DFT (r2SCAN) predicts that ScNb2Ga4 (I4/mmm, #139) has a volume of 17.3 Å³/atom. DFT (r2SCAN) gives K2EuIrO6 (Fm-3m, #225) a volume of 14.4 Å³/atom.